DFT results

According to dielectric-dependent range-separated hybrid r²SCAN, nitrogen atom replacing tellurium in a free-standing 2H-MoTe2 monolayer has a most positive stable charge state of 1 e and a smallest stable q (signed) of -1 e.
According to rev-vdW-DF2, the band of the O-H stretch of weakly hydrogen-bonded OH bonded to two Al (mixed with the O-H stretch of hydrogen-bonded OH bonded to two Al; one mode per cell) at the reacting site after the step O-H* + MoF6 → O-MoF5* + HF on α-Al2O3(0001) (hydroxylated, bridging OH: 15.3 nm⁻²) (1.4 nm² cell) (remark: the product may have lower forms) has a mean bond length ⟨r⟩ of the stretching bonds of 0.973 angstrom.
According to r²SCAN, hexagonal TaSi2 (remark: not checked against measurements) has a ρ₀λ product along a (constant mean free path approximation) of 19.3 ×10⁻¹⁶ Ω m², a ρλ along the c axis at constant λ of 20.6 ×10⁻¹⁶ Ω m² and a product of bulk resistivity and electron mean free path, averaged over current directions, with constant mean free path of 19.7 ×10⁻¹⁶ Ω m².
According to r²SCAN with semicore states, a Ga atom (bonded to 4 O at 1.80 to 1.89 Å) (the highest in coupling of 4 such) in amorphous In-Ga-Zn-O (In:Ga:Zn = 1:3:2) (defect-free, quenched sample 4) (remark: such values missed their lab check; a learned potential made the glass) has a C_Q(⁷¹Ga) of -13.7 MHz.
According to r²SCAN+rVV10, a full inhibitor layer of hexamethyldisilazane (bound by SiMe3(NHSiMe3) → Si2C6H18N* + ½ H2) on bare Cu(111) (1.48 nm² cell, 2.7 molecules per nm²) (remark: the full layer is unfavourable at 200 °C and 100 Pa; this layer may not form) has a largest opening diameter after removal of the most weakly bound molecule of 4.8 angstrom, a van der Waals footprint of the molecules as a fraction of the surface area of 0.99, a diameter of the largest opening between the molecules of 0.6 angstrom and an average height of each molecule's highest atom above the surface of 8.0 angstrom.
According to harmonic transition-state theory on RPBE//rev-vdW-DF2, H atom transfer from adsorbed RuH(PF3)3 to the Al-terminated RuAl(100) surface, leaving Ru(PF3)3* has a log10(k_f/s⁻¹) at 200 °C of 6.9, a log10(k_f/s⁻¹) at 300 °C of 8.1, a log10(k_f/s⁻¹) at 400 °C of 8.9 and a log10(k_rev/s⁻¹) at 300 °C, per site at unit coverages of 2.6.
According to r²SCAN+rVV10, In-doped layered hexagonal AlN (16.7% of cation sites, layers held flat) (clamped to the wurtzite phase's (0001) plane at -2% biaxial strain, one quasi-random Al40In8N48 cell) (remark: not checked against measurements) has an energy above the wurtzite film of 663.7 meV per formula unit.
At the GGA-PBEsol level, monoclinic (P21/c) HfO2 with Sc on 6.25% of the cation sites and compensating vacancies on 1.56% of the O sites (stress-free, one quasi-random Hf30Sc2O63 cell) shows an average clamped static dielectric constant of 18.0, a lowest principal clamped static permittivity ε^S of 15.1, an ε_2^S (static, ε_1^S ≤ ε_2^S ≤ ε_3^S, principal values) of 18.7 and a highest principal component of the static clamped-strain permittivity of 20.3.
According to HSE06 on r²SCAN geometries, an O atom (bonded to 1 In, 1 Ga and 2 Zn at 1.84 to 2.24 Å) in amorphous In-Ga-Zn-O (In:Ga:Zn = 1:1:4) (defect-free, quenched sample 1) (remark: such values missed their lab check; a learned potential made the glass) has a ¹⁷O quadrupole coupling C_Q (eQV_zz/h) of -1.94 MHz.
At the r²SCAN level, oxygen vacancy in amorphous gallium–zinc oxide (Ga:Zn atomic ratio 1:5) (mean over sites, Fermi level at the conduction band minimum, against ½O2) (remark: a learned potential made the glass; not checked against measurements) shows a defect formation energy E^f[X^q] for q = +2 of 3.78 eV and a defect formation energy E^f[X^q] for q = 0 of 3.57 eV.
According to r²SCAN+rVV10, the etch step H2O2(g) → OH (on the site's neighbour Si) + OH (on the site's own Si), with the surface's Si-Si parted (the first reaction of H2O2 near the Si-O back bond of (*O)2(*SiH)SiH; O inserted in two of its back bonds) on (2×1)-reconstructed Si(100) surface with each dimer atom capped by a single H (1.18 nm² cell) has a scissile O–O bond length in the transition-state geometry of 1.75 angstrom and a transition-state imaginary frequency ν‡ (lower limit) of 278 cm⁻¹.
According to ωB97M-V//ωB97X-D3(BJ), the gas-phase dissociation Ta(NtBu)(NEtMe)3⁻ → Ta(NEtMe)3⁻ + NtBu (remark: not checked against measurements; the double hybrid and the other functionals disagree; the ion is at best metastable) has a D(0 K) of 5.99 eV.
According to DFT-LDA, a bilayer of WSSe (S-W-Se from the bottom) on WSe2 sliding from AbA BcB to AbA CaC stacking (sites lettered from the bottom, anions in capitals, strained to a common lattice) (remark: not checked against measurements) has a peak interlayer shear stress (out of AbA BcB stacking) of 702 MPa.
According to r²SCAN+rVV10, a free-standing (111) slab of polar orthorhombic (Pca21) Hf0.5Zr0.5O2 with 2 cation layers (polar axis c, Hf and Zr in alternate planes, bare) (remark: not checked against measurements) has an average bond length of 2-fold coordinated O at the positive polar surface of 2.02 angstrom, a mean Bader charge of 2-coordinate oxygen at the positively polarised face of -1.28 e, an average bond length of 3-fold coordinated O at the positive polar surface of 2.16 angstrom, a mean Bader charge of 3-coordinate oxygen at the positively polarised face of -1.34 e, an average bond length of 4-fold coordinated O at the positive polar surface of 2.19 angstrom and a mean Bader charge of 4-coordinate oxygen at the positively polarised face of -1.34 e.
At the r²SCAN+rVV10 level, a surface Ga atom (bonded to 4 O, and to N of the adsorbate; 1.7 Å below the adsorbate-free surface's top heavy atom) beside intact adsorbed ZrCp(NMe2)3 on bare amorphous InGaZnO4 substrate (coverage 0.86 per nm²) (remark: one small patch, and a learned potential made the glass; at best metastable, as a reacted form is lower) shows a smallest bonded Ga–O distance of 1.85 angstrom, a length of the longest gallium–oxygen bond of 2.12 angstrom and a Ga(surface)-N(adsorbate) bond distance of 1.99 angstrom.
According to HSE06 (relaxed in HSE06) + transition-state theory with r²SCAN prefactors, hydrogen-occupied oxygen vacancy (one H) in a-In-Ga-Zn-O, metal atomic ratio In:Ga:Zn = 4:2:3 (mean over sites) (remark: a learned potential made the glass; not checked against measurements; in r2SCAN it would probably ionise first at some sites) has a common logarithm of the jump frequency in s⁻¹, lowest-barrier step from H on a metal to a hydroxyl group, charge +1, 100 °C of -1.5, a common logarithm of the jump frequency in s⁻¹, lowest-barrier step from H on a metal to a hydroxyl group, charge +1, 250 °C of 2.7 and a common logarithm of the jump frequency in s⁻¹, lowest-barrier step from H on a metal to a hydroxyl group, charge +1, 400 °C of 5.1.
At the HISS level, Si_db (back-bonded to two Si and one O) in the vicinity of the interface of HfO2/SiO2 on a Si(001) substrate (model no. 2) (0.5 Å into the Si from interface 1, the upper (001) face of Si against SiO2, total charge +1, reaction: Si-H + H in a bond of the channel → bare Si + H2) (remark: one path at one site in one model; the same calculation in HSE06 missed its lab check) shows an E_IS − [E(DB⁰) + E(H2, gas) + E(h⁺ at Si VBM)] of -0.96 eV, an energy of the transition state with respect to a lone neutral dangling bond, a free H2 molecule and a hole at the Si VBM of 0.38 eV and a relative energy of the final state (zero = isolated neutral dangling bond + H2 gas + hole at E_V of Si) of -0.44 eV.
At the HSE06 on r²SCAN geometries level, Br-substituted β-Ga2O3 (C2/m, Br on O sites, Br/(Br+O) = 2.78 at.%, 1.6×10²¹ cm⁻³) (periodic array of neutral dopants, site beside 3 Ga (1 of them tetrahedral), at the undoped r2SCAN lattice, no spin-orbit coupling) (remark: not checked against measurements; forms that distort the whole host were lower) shows a Fermi level relative to the conduction band minimum of the undoped host at the same electron concentration with a jellium background of 1.434 eV.
At the r²SCAN+rVV10 level, an atomic O adsorbate on a bare monoclinic HfO2(001) slab (coverage 0.95 per nm²) (remark: the surface is metastable, as it has a lower form) shows a closest bonding distance of adsorbate O to surface Hf of 2.09 angstrom and a shortest adsorbate O–surface O bond length of 1.49 angstrom.
At the r²SCAN level, an ordered substitutional alloy with Si occupying 1/2 of the Ge sites in Ge (Fd-3m) (neutral GeSi cell of symmetry F-43m, in tension along [111], other stresses relaxed) shows a transverse strain along [1-10] at 15% tensile strain of -1.2 %, a transverse strain along [1-10] at 17.5% tensile strain of -1.3 %, a transverse strain along [1-10] at 20% tensile strain of -1.4 % and a transverse strain along [1-10] at 22.5% tensile strain of -1.3 %.
At the r²SCAN+rVV10 level, a parallel bilayer of PtSe2 on SnS2 in AbC CaB stacking (sites lettered from the bottom, anions in capitals, strained to a common lattice) (remark: not checked against measurements) shows a stacking energy relative to AbC AbC of 80.28 meV per unit cell, a spacing of the atomic planes bounding the van der Waals gap of 3.808 angstrom and a potential step ΔV (upper minus lower vacuum) of -49.4 mV.
At the r²SCAN with HSE06 band edges level, a Br atom occupying a Se lattice site (BrSe) in cubic ZnSe (remark: this method missed its lab check) shows a highest stable charge state of 1 e and a lowest value of q among the stable charge states of 0.00 e.
At the transition-state theory with Eckart tunneling on ωB97M-V//ωB97X-D3(BJ) level, the gas-phase proton-transfer reaction SiF4 + N2H4 → SiF3NHNH2 + HF (remark: this method missed its lab check on rates) shows a base-10 logarithm of the limiting high-pressure rate constant k_∞ in cm³ molecule⁻¹ s⁻¹ at 100 °C of -27.8, a base-10 logarithm of the limiting high-pressure rate constant k_∞ in cm³ molecule⁻¹ s⁻¹ at 200 °C of -24.7, a base-10 logarithm of the limiting high-pressure rate constant k_∞ in cm³ molecule⁻¹ s⁻¹ at 300 °C of -22.7 and a base-10 logarithm of the limiting high-pressure rate constant k_∞ in cm³ molecule⁻¹ s⁻¹ at 400 °C of -21.3.
At the r²SCAN+rVV10 level, the reaction HfCp(NMe2)3 → C11H22HfN3* + H* (by C-H scission; HfCp(NMe2)3 = (cyclopentadienyl)tris(dimethylamido)hafnium) at a full inhibitor layer of 3-hexyne (bound by hexyne → C6H9* + ½ H2; 3.2 per nm²), less one molecule per cell, on clean Ru(0001) surface (1.57 nm² cell) shows a Bader charge on the reacting Ru atom in the transition state of 0.08 e, a Bader charge on the reacting C atom in the transition state of 0.34 e and a Bader charge on the reacting H atom in the transition state of -0.13 e.
According to ωB97M-V/SMD//B3LYP-D4, the first activated complex formed when an aqueous H2F3⁻ ion breaks the silicon–oxygen bond of the SiO2 model compound Si(OH)2F-OSi(OH)3 (3 further explicit waters, etchant at 1 mol/L, associative path; at this point: Si-F forms and 2 H transfers) has a Si-O WBO (bond to leaving group) of 0.70, an IAO charge on the central Si atom of 1.97 e, an IAO partial charge of the leaving oxygen atom of -1.02 e and a WBI(Si–F, forming) of 0.19.
At the r²SCAN+rVV10//rev-vdW-DF2 level, H atom transfer from adsorbed SiH3OH to the Si-terminated Mo3Si(110) surface, leaving SiH2OH* (remark: the same calculation in rev-vdW-DF2 missed its lab check; no saddle was found on the path) shows a ΔE_max of the proposed path vs. adsorbed reactant of 0.24 eV and a highest energy on the proposed pathway, relative to the vapour-phase reactant of -1.48 eV.
At the a collision-limit estimate on PBE0-D3(BJ) level, the gas-phase reaction Mo(OEt)4 → Mo(OEt)3 + OEt (remark: not checked against measurements) shows an upper limit of log10 k∞ (k∞ in s⁻¹) at 200 °C of -13.1, an upper limit of log10 k∞ (k∞ in s⁻¹) at 300 °C of -7.3 and an upper limit of log10 k∞ (k∞ in s⁻¹) at 400 °C of -3.3.
According to a collision-limit estimate on ωB97M(2)//PBE0-D3(BJ), the gas-phase reaction WEt5 → WEt4 + Et (remark: not checked against measurements) has an upper limit of log10 k∞ (k∞ in s⁻¹) at 200 °C of 1.0, an upper limit of log10 k∞ (k∞ in s⁻¹) at 300 °C of 4.3 and an upper limit of log10 k∞ (k∞ in s⁻¹) at 400 °C of 6.6.
According to transition-state theory with Eckart tunneling on PW6B95-D3(BJ)//ωB97X-D3(BJ), the gas-phase reaction H2O + cyclo[OSiH2OSiH2OSiH2] → HOSiH2OSiH2OSiH2OH (second reactant: a molecular model of a siloxane ring of three Si; surface modeled: silica) (remark: not checked against measurements) has a base-10 logarithm of the limiting high-pressure rate constant k_∞ in cm³ molecule⁻¹ s⁻¹ at 100 °C of -27.8, a base-10 logarithm of the limiting high-pressure rate constant k_∞ in cm³ molecule⁻¹ s⁻¹ at 200 °C of -24.6, a base-10 logarithm of the limiting high-pressure rate constant k_∞ in cm³ molecule⁻¹ s⁻¹ at 300 °C of -22.5 and a base-10 logarithm of the limiting high-pressure rate constant k_∞ in cm³ molecule⁻¹ s⁻¹ at 400 °C of -21.0.
At the DFT-LDA level, the polar Pca2₁ phase of ZrO2 with 6.25 cat.% Sc and compensating vacancies on 1.56% of O sites ((001) film at +2% biaxial strain, one quasi-random Zr30Sc2O63 cell, single domain, axis 1 the long one and 3 along the polarization as counted from fluorite) (remark: not checked against measurements) shows a piezoelectric strain coefficient d33,f of a clamped thin film, normal to the film plane of -6.22 pm/V.
According to BEEF-vdW on rev-vdW-DF2 geometries, an ordered monolayer of the thiol C11H24OS (R-SH → RS* + ½ H2, R = 11-hydroxyundecyl) on bare Co(0001) (5.44 molecules per nm², 2 per cell) (remark: not checked against measurements) has a per-molecule reaction energy ΔE_r (from the uncoated surface and gaseous reactant, ΔE_r < 0 favorable) of -1.94 eV and a φ (uncoated substrate) of 5.14 eV.
According to optB88-vdW//r²SCAN+rVV10, the reaction Ru(tmm)(CO)3 → C7H5O3Ru* + H* (by C-H scission; Ru(tmm)(CO)3 = tricarbonyl(trimethylenemethane)ruthenium) at a full inhibitor layer of aniline (bound by aniline → C6H6N* + ½ H2; 2.0 per nm²), less one molecule per cell, on clean W(110) surface (1.48 nm² cell) (remark: not checked against measurements) has a TS energy relative to separated reactants of -4.79 eV, a transition-state energy relative to the adsorbed state of 0.40 eV, a change in transition-state energy on inhibition, inhibited minus uninhibited, most favourable site on each surface of -0.21 eV and a ΔE_rxn (separated reactants → adsorbed products) of -5.78 eV.